Simulation summary

[r²SCAN-D4/SMD//B3LYP-D4 with no outer waters and a literature proton hydration energy] the aqueous equilibrium [NbOCl2(OH)2(H2O)]⁻ ⇌ [NbOCl2(OH)3]²⁻ + H⁺ (remark: the same calculation in ωB97M-V/SMD missed its lab check; the method's mean absolute error on like measurements is 4.0 log units): pK_a at 25 °C = 6.9
[LAK ΔSCF on r²SCAN geometries] amorphous In-Zn oxide (In:Zn = 5:1), random atom, defect-free (remark: not checked against measurements; a learned potential made the glass): shift in Zn 2p core-electron binding energy (ΔCEBE) from the Zn average of the film without defects, minimum of 4 sites = -0.31 eV, Eb(Zn 2p, highest of 4 sites) − Eb(Zn 2p, defect-free film mean) = 0.22 eV, 1σ scatter in ΔEB(Zn 2p) over 4 sites = 0.24 eV
[DD-PBE0] substitutional chlorine impurity (Cl_O) in amorphous In-Ga-Zn-O of composition In:Ga:Zn = 1:1:2, at an O site originally bonded to Ga at 1.88 Å, Zn at 2.02 Å, Zn at 2.07 Å, Zn at 2.08 Å (remark: a learned potential made the glass; not checked against measurements; one site in one model; may include the glass's own relaxation): Ec − ε(+/-) = -0.78 eV
[detailed balance with unit sticking on optB88-vdW//rev-vdW-DF2] C₂H₂/Mo₃Si(110) (Si-terminated) (remark: the same calculation in rev-vdW-DF2 missed its lab check on binding energies): log₁₀ of the desorption rate coefficient in s⁻¹ at 200 °C = -5.9, log₁₀ of the desorption rate coefficient in s⁻¹ at 300 °C = -1.9, log₁₀ of the desorption rate coefficient in s⁻¹ at 400 °C = 0.9